Crystal  Space group  System  Method  Remark  Result
*CH3NHCH2CH2N(CH3)CH3 → *CH3N(CH3)CH2CH2NCH3 + *H on NiAl(100) (Al-terminated)  -  -  optB88-vdW//rev-vdW-DF2  not checked against measurements  surface reaction energy ΔE, each adsorbate in its own cell -0.81 eV
TiAlN2  I41/amd  P at a vacancy trap on the Ti sublattice, P–N coordination 3, one Al shifted from its own site onto the Ti sublattice, vacancy formation included, P supplied by PH3 giving off H2, removed Ti referenced to the element  RPBE on rescaled r2SCAN geometries  not checked against measurements  solution energy without ZPE correction 5.79 eV; impurity solution energy after r2SCAN zero-point correction 5.64 eV
hafnium(IV) oxide  Pca21  complex of an interstitial H atom and Sc substituting for Hf, charge -1, spin 1/2, about C1 symmetry, nucleus: O with 1 H at 1.03 Å, 1 Sc at 2.14 Å and 2 Hf at 2.18 to 2.30 Å, 1.03 Å from the atom with the most spin  HSE06  this charge is never the stable one; the electron may be partly the host's own  isotropic ¹⁷O HFCC -95.6 MHz; ¹⁷O dipolar hyperfine coupling T (A∥ = a_iso + 2T) -15.6 MHz; quadrupolar coupling constant χ of oxygen-17 -5.70 MHz; EFG asymmetry parameter η 0.12; local spin population from Voronoi analysis 0.094 electrons; s contribution to the site's PAW-sphere spin magnetisation 0.010 electrons
gaseous Ru(CO)(PH3)  -  name: carbonyl(phosphine)ruthenium  G0W0@ωB97X-D3(BJ)//ωB97X-D3(BJ)  not checked against measurements; a ground state's spin is unsure  binding energy of occupied level 1, counted from the highest, with levels of like energy grouped 6.7 eV; binding energy of occupied level 2, counted from the highest, with levels of like energy grouped 7.2 eV; binding energy of occupied level 3, counted from the highest, with levels of like energy grouped 7.5 eV; binding energy of occupied level 4, counted from the highest, with levels of like energy grouped 7.7 eV; binding energy of occupied level 5, counted from the highest, with levels of like energy grouped 8.3 eV; binding energy of occupied level 6, counted from the highest, with levels of like energy grouped 8.4 eV
α-cristobalite SiO2(101) with 4.9 single silanols per nm²  -  reaction O-SiH2Me* + O3 → O-SiHMe(OOOH)* (oxidant's insertion; following O-H* + SiH3Me → O-SiH2Me* + H2; the grafted Si is bonded to one O of the surface), 1.63 nm² cell  transition-state theory on r2SCAN+rVV10  not checked against measurements; one determinant describes ozone poorly  base-10 logarithm of the rate constant (s⁻¹) at 300 °C, with the adsorbed state as the initial state 9.8; base-10 logarithm of the rate constant (s⁻¹) at 400 °C, with the adsorbed state as the initial state 10.0
monoclinic zirconium(IV) oxide  P21/c  Pd substituting for Zr, μ_tot(q = 0) = 0 μB, μ_tot(q = -1) = 1 μB  DD-r2SCAN  such values missed their lab check  PL FWHM (0 K, electron capture, initial charge 0) 0.63 eV
Ca single atom on freestanding graphene with a one-hexagon pore whose 6 edge atoms are singly passivated by F  -  activated state for permeation through the membrane  r2SCAN+rVV10  the spin state depends on the k-mesh  Hirshfeld magnetic moment of Ca 0.01 Bohr magnetons; total magnetization 0.99 Bohr magnetons
zinc-blende carborundum  -  complex of a C vacancy and Al substituting for Si, 3C polytype, charge 0, spin 1/2, about Cs symmetry, nucleus: Al with 3 C at 1.96 to 1.97 Å, part of the defect, 3.1 Å from the atom with the most spin  r2SCAN on HSE06 geometries  the isotropic part lacks core polarization  ²⁷Al isotropic hyperfine coupling constant -11.9 MHz; ²⁷Al dipolar hyperfine coupling b (A_∥ = a_iso + 2b) 1.34 MHz
amorphous indium gallium zinc oxide with an atomic ratio of In:Ga:Zn = 1:1:2  -  O vacancy holding one H (charge 0; as H on metal; the missing O was bonded to 2 In and 2 Zn; nearest metals In at 2.0 Å, Zn at 2.1 Å, In at 2.2 Å, Zn at 2.2 Å and Zn at 3.5 Å)  r²SCAN  not checked against measurements; a learned potential made the glass; this form is never the stable one in HSE06  rms width of the whole ESR spectrum from In, Ga and H hyperfine coupling 595.4 mT; rms width of the whole ESR spectrum from In, Ga and H hyperfine coupling with the dominant nucleus omitted 27.9 mT; spin participation ratio (as a fraction of a cell of about 160 atoms) 0.033
hafnium zirconate  Pc  complex of Ga substituting for Hf and F substituting for O, spin-1/2 center of approximate C1 symmetry in the -1 charge state, on the O site bonded to 2 Hf and 1 Zr (mean bond length 2.11 Å), polar o-phase, Hf and Zr ordered on alternate (001) planes  HSE06  this charge is never the stable one  total net spin on fluorine atoms 0.04 electrons; total net spin on gallium atoms 0.51 electrons; total net spin on hafnium atoms 0.03 electrons; total net spin on oxygen atoms 0.36 electrons; total net spin on zirconium atoms 0.07 electrons
rutile titanium(IV) oxide  P42/mnm  Mo substituting for Ti, μ_tot(q = +1) = 1 μB, μ_tot(q = 0) = 2 μB  r²SCAN  depends on the cell's size; such values missed their lab check  energy released on relaxing charge state +1 from the equilibrium geometry of charge state 0 to its own 0.67 eV; S (q = +1, from the q = 0 geometry) 19; energy of the effective phonon mode at charge +1, 1D configuration coordinate for the +1/0 transition 25 meV; energy of the effective phonon mode at charge 0, 1D configuration coordinate for the +1/0 transition 22 meV
B out-diffusion at the (100) face of ferromagnetic nickel  -  boron at 1.8 atoms per nm², moving from its lowest energy minimum at depths of 2.15 to 4.3 Å to its lowest at depths up to 2.15 Å  BEEF-vdW + harmonic transition-state theory on rescaled rev-vdW-DF2 geometries and vibrations  not checked against measurements; a whole plane shifted sideways, so it may depend on the slab's size; the saddle leads to a state with a displaced host atom  log₁₀ rate constant (s⁻¹) at 200 °C 4.3; log₁₀ rate constant (s⁻¹) at 300 °C 5.9; log₁₀ rate constant (s⁻¹) at 400 °C 7.0
(V_N + F) near the interface of GaN(0001) with overlying Al2SiO5  -  1.5 Å into the GaN from its (0001) gallium-face interface with Al2SiO5 (interface 1)  r²SCAN  one site in one model; the defect moves or rebonds away from this site; includes a wider rearrangement of the stack; not checked against measurements  dissociation energy for release of a free F atom, defect charge q = +2 in both initial and final states 4.26 eV; binding energy relative to an isolated F atom (positive if bound) with the Fermi level at the valence band maximum of GaN 2.21 eV; binding energy with respect to free atomic fluorine for a mid-gap Fermi level in GaN (positive means favourable) 3.39 eV
monolayer MoS2, with one top S in 16 missing  -  reaction ZnEt2 → ZnEt* + Et* (dissociative adsorption), lateral cell area of 1.40 nm²  rev-vdW-DF2//r2SCAN+rVV10  r2SCAN+rVV10 missed its lab check on barriers; a structure isn't fully relaxed  reverse activation energy 0.00 eV
reaction SiH(CH3)3 + HF → SiF(CH3)3 + H2 in aqueous solution  -  undissociated solutes at 1 mol L⁻¹ in pure water, no explicit solvent molecules  ωB97M-V/C-PCM//B3LYP-D4  checked against only a few measurements  G(products) − G(reactants) at 25 °C -126.5 kJ/mol
amorphous gallium zinc oxide with an atomic Ga:Zn ratio of 1:2  -  O atom (bonded to 1 Ga and 2 Zn at 1.82 to 2.02 Å), quenched structure 3, no defects  LAK on r2SCAN geometries  such values missed their lab check; a learned potential made the glass  electric quadrupole coupling constant C_Q of the O-17 nucleus -4.73 MHz
Y2O3 with an amorphous structure  -  reaction Y-O + NH3 → Y-NH2 + H-O of one molecule with one Y-O bond, for one 2.21 Å bond chosen as representative, with 6 O around the Y under attack and 4 Y around the leaving O, at 94°, 106° and 132° to the bond  transition-state theory on r2SCAN+rVV10  not checked against measurements; a learned potential made the glass; other bonds change too; may be several orders of magnitude too high; the search is unsure in glasses with a metal; the highest of 2 saddles; includes the molecule's move from another atom, where it may react more easily; the attacked bond doesn't fully break; no tunnelling or back reaction  log10(k/s⁻¹) at 25 °C, with the molecule already next to the bond -5.4
indium gallium zinc oxide  P2/m  complex of N substituting for O and Li substituting for Zn, ordered cations, at the O site with nearest neighbours 2 Ga + 2 Zn (d_avg = 2.03 Å), spin moment 1 μB in the -1 charge state and 0 μB in the -2 charge state  DD-r2SCAN  the pair isn't bound at some charges  mass-weighted displacement ΔQ between charge states -1 and -2 5.90 amu^½ Å; largest atomic displacement between the -1 and -2 charge states 0.48 Å
HfF4(100) surface  -  ligand transfer F* + Ti(NMe2)4 → NMe2* + TiF(NMe2)3, which hands NMe2 to a top Hf atom (originally bonded to 6 F), A = 1.52 nm² per surface cell  transition-state theory on r2SCAN+rVV10  this method missed its lab check on barriers; a higher saddle may lie on the way; a lower path may exist; the products lie above the transition state  base-10 logarithm of the forward rate constant in s⁻¹ at 150 °C, with the adsorbed state as the initial state 10.7; base-10 logarithm of the forward rate constant in s⁻¹ at 250 °C, with the adsorbed state as the initial state 11.1; base-10 logarithm of the forward rate constant in s⁻¹ at 350 °C, with the adsorbed state as the initial state 11.4
bare (0001)-oriented β-Si3N4 surface  -  F atom (in F4Mo; bonded to Mo; F-Mo 1.82 Å) of reacted MoF6 (split into F3Mo (on N) and 3 × F (on Si)), coverage 0.67 × 10¹⁴ cm⁻²  r2SCAN+rVV10  the surface is metastable, as it has a lower form; other products may be lower  vertical distance above the highest heavy atom of the adsorbate-free surface 3.7 Å
gaseous AlHF2  -  name: difluorohydridoaluminium  binary-encounter-Bethe (BEB) theory on Hartree-Fock orbitals with an ωB97M-V threshold  this method missed its lab check  maximum total electron-impact ionization cross section 4.50 Å²
unsupported (0001) nanosheet of 7 cation layers taken from the wurtzite polymorph of AlN (P6_3mc)  -  2×2 cell of 33 Å², terminated by 3 OH⁻ (positive face) and 3 H⁺ (negative face), with 1 Al replaced by La in the surface cation layer at the negative face  one-shot HSE06 on r2SCAN+rVV10 orbitals and geometries  the same calculation in r2SCAN+rVV10 missed its lab check; includes a lasting rearrangement of the host  E_seg(La) relative to mid-slab sites (negative if the segregated site is preferred) -2.182 eV per La
dissociation of adsorbed SiH3CH3 into adsorbed CH3 and SiH3 on the Si-terminated (111) surface of C54 TiSi2 carrying 8.8 Br atoms per nm²  -  lateral cell area: 1.36 nm²  harmonic transition-state theory on RPBE//rev-vdW-DF2  the surface itself rearranges; an adsorbed state may be short-lived; the layer has a lower arrangement that the search missed; the search may have missed a lower arrangement of the layer; may include a further rebuilding of the surface; the layer is metastable; only an estimate, as no saddle converged; the reactant is unbound in this method, so this means little  log10(k_1/s⁻¹), forward step, T = 200 °C -25.1; log10(k_1/s⁻¹), forward step, T = 300 °C -19.1; log10(k_1/s⁻¹), forward step, T = 400 °C -14.9
otherwise unpassivated Ge(001)-(2×1)  -  reaction SiH2Cl* → SiHCl* + H* (decomposition of an adsorbed fragment; the group's H moves to a surface Ge atom that is three or more bonds from its site, and its Si atom bonds to a surface Ge atom that is two bonds from its site) at the two atoms of one dimer (Ge-SiH2Cl and Ge-Cl), lateral cell area of 2.56 nm²  r2SCAN+rVV10  not checked against measurements; the reference surface relaxed to a lower form  reaction energy for forming the product at the most favorable site found -0.22 eV